Calculated properties

r2SCAN + Boltzmann transport with electron-phonon scattering gives InNbS2 (space group P-6m2, #187) (remark: this method missed its lab check) a ρph along the a axis at 295 K of 65.1 μΩ·cm, a c-axis phonon-limited resistivity at 295 K of 65.7 μΩ·cm, a 295 K lattice-scattering resistivity ρph (harmonic mean over the three principal axes) of 65.3 μΩ·cm and a carrier mean free path of the electrons at 295 K, as the ρλ product over the electron-phonon resistivity of 4.22 nm.

r2SCAN+rVV10//rev-vdW-DF2 gives Mo* on Mo(110) in the presence of 8.0 preadsorbed O* per nm² (A = 1.12 nm²) (remark: the same calculation in rev-vdW-DF2 missed its lab check on clean surfaces) a formation energy relative to Mo(s) of 1.97 eV and a change in adsorption energy relative to the clean surface (positive = weaker binding) of 0.79 eV.